{"formula": "free-standing rutile (P42/mnm) TiO2(100) slab with 3 cation layers", "case": "pristine surface", "xc": "r2SCAN+rVV10", "remark": "not checked against measurements", "surface energy (mean of both faces) [J/m²]": 1.26, "absolute value of the vacuum-level discontinuity across the film [eV]": 0.00}